Simulation summary

| crystal | symmetry | case | functional | computed widest gap in the density of states around EF [eV] | computed energy gap between occupied and unoccupied states [eV] |
|---|---|---|---|---|---|
| GeSiO4 | Cmmm | F substituting for O (next to 2 Ge and 1 Si), 1 in 16 | PBEsol | 1.589 | 0.000 |
| Ge₁₁Si | P1, No. 1 | - | HSE06 | 0.608 | 0.608 |